Simulation summary

Formula, Space group, Method, Computed bandgap energy [eV]
GaLi3SiO5, Pna21, HSE06, 5.74
Ta4InBi3O16, P1, HSE06, 4.17